First-principles data

crystal  theory  remark  thermodynamic threshold (T = 0 K) [eV]
the gas-phase dissociative ionization e⁻ + Nb(NtBu)Cl2 → Nb(NtBu)Cl⁺ + Cl + 2 e⁻  ωB97M-V//ωB97X-D3(BJ)  not checked against measurements  11.78